According to r²SCAN+SOC, Zr5NbB3C2 (C2/m) has a mean density of states in a window of roughly ±0.4 eV centred on EF of 0.354 states/eV per atom.
At the GGA-PBEsol level, monoclinic Ge4HfPd4Zr3 (Pm, no. 6) shows a polycrystalline shear modulus in the Voigt-Reuss-Hill approximation of 85.60 GPa, an aggregate Young's modulus Y (VRH) of 219.6 GPa, a highest Γ-point phonon frequency of the simulation cell of 258.4 cm⁻¹, a formation energy referenced to the Pnma phases of ZrPdGe and HfPdGe of -0.260 meV per atom, a ν (Hill average) of 0.282 and a longitudinal wave speed cL in a polycrystal of 5.394 km/s.
At the GGA-PBEsol level, the neutral Ge vacancy (site 3 of 3) in triclinic ordered Sn0.5Ge0.5 (P-1, no. 2) (supercell size: 24 atoms, chemical potential limit: Ge-rich) shows a formation energy of 1.6 eV.
At the GGA-PBEsol level, monoclinic Pt3Ti2Zn (C2/m, no. 12) (remark: without LO-TO splitting) shows a top zone-centre optical mode of 278 cm⁻¹.
At the OFR2 level, rhombohedral MoTa2W2 (R-3m, no. 166) shows a theoretical VBM–CBM gap of 0.0 eV.
According to SevenNet-l3i5+D3(BJ) (machine-learned potential), neutral antisite Gd on the Sr sublattice in double perovskite GdO6RuSr2 (40 atoms per supercell, pure elements as reference) (remark: not the ground state) has a formation energy of -1.6 eV.
At the HSE level, the neutral O vacancy (site 7 of 8) in monoclinic Cd3Ga2GeO8 (Cm, no. 8) (calculated in a cell of 28 atoms) shows a theoretical maximum bandgap in the neighbourhood of the Fermi energy of 1.293 eV and a theoretical E_gap (HOMO-LUMO) of 1.293 eV.
According to r²SCAN+D3(BJ)-ATM, the neutral Pt vacancy (site 2 of 4) in trigonal Pt4SSe9V (P3m1, no. 156) (calculated in a cell of 45 atoms) has a mean density of states in a window of roughly ±0.4 eV centred on EF of 0.400 states/eV per atom, a spin polarization around the Fermi energy of 31.97 %, a net spin magnetisation per cell of 5.533 μB and a highest spin moment of any atom of 1.753 μB.